Calculated properties

r2SCAN on r2SCAN+rVV10 geometries gives a Mo atom (bonded to 2 O and 2 Cl, and to O of the surface) of intact adsorbed MoO2Cl2 on clean MgO(100) (adsorbate coverage of 0.71 per nm²) (remark: a bond of the surface opens) a Q_Bader of Mo (ground state) of 2.54 e.

ωB97M-V//ωB97X-D3(BJ) predicts that gaseous IrCp(CO)(PF3) (name: carbonyl(cyclopentadienyl)(trifluorophosphine)iridium) has an energy change of the cation on relaxation from the neutral geometry of -0.44 eV.

transition-state theory on rev-vdW-DF2//r2SCAN+rVV10 predicts that the reaction Mo(CO)6 → Mo(CO)5* + CO* at a full inhibitor layer of iodoethane (bound by EtI → C2H4* + I* + ½ H2; 2.7 per nm²), less one molecule per cell, on bare W(110) (1.48 nm² cell, gas at 10 Pa) (remark: not checked against measurements; an upper limit; the inhibitors move aside, over an unknown barrier; the reference layer relaxed to a lower form; with estimated vibrations) has a log10 of the reactive sticking probability at 250 °C of 0.0.

r2SCAN-D4//ωB97X-D3(BJ) predicts that gaseous MnO3Cl (name: chlorotrioxomanganese) (remark: not checked against measurements) has a vertical detachment energy of the anion of 3.58 eV.

harmonic transition-state theory on RPBE//rev-vdW-DF2 predicts that the reaction cyclo[C(CH3)(Si)CHCHCHCH]* → (MeCp)* + Si* on Si-terminated PtSi(011) (axes b < a < c) has a log10(k_1/s⁻¹), forward step, T = 200 °C of 7.5, a log10(k_1/s⁻¹), forward step, T = 300 °C of 8.8, a log10(k_1/s⁻¹), forward step, T = 400 °C of 9.7 and a log10 of the reverse rate constant in s⁻¹ at 300 °C, per site at unit coverages of 7.8.

r2SCAN with semicore states predicts that an O atom (bonded to 4 In at 2.15 to 2.30 Å) in amorphous form of In2O3 (undefected host, quenched structure no. 1) (remark: such values missed their lab check; a learned potential made the glass) has an oxygen-17 quadrupolar coupling C_Q of 2.73 MHz.

DFT-PBEsol gives ZrO2:Sc (Pca2₁, 6.25% cation-site substitution, 1.56% of O sites vacant for charge balance) ((111) epitaxial film, biaxial strain of +1%, alloy modelled by one Zr30Sc2O63 SQS, spatially uniform switching where the spacer layers turn polar and the polar layers turn into spacers) (remark: the same calculation in r2SCAN+rVV10 missed its lab check; real films switch at far lower fields) an ideal coercive field from the steepest point of the switching energy profile, forward of 7.5 MV/cm and an intrinsic E_c from the steepest slope of the path (backward) of 6.3 MV/cm.

r2SCAN+rVV10 gives CF2 adsorbed on Si(100)-(2×1) with one NH2 and one H per dimer, all NH2 on the same side of the row (adsorbed without dissociation, 0.85/nm²) (remark: at best metastable, as a reacted form is lower in r2SCAN+rVV10) an E_def(surface) of 0.30 eV, a molecular deformation energy on adsorption of 0.38 eV, an interaction energy between the deformed adsorbate and the deformed surface of -1.46 eV, an E_c^nl contribution to E_ads of -0.20 eV, an adsorption ΔZPE of 0.06 eV and a highest harmonic ν̃ of the adsorbate of 982 cm^-1.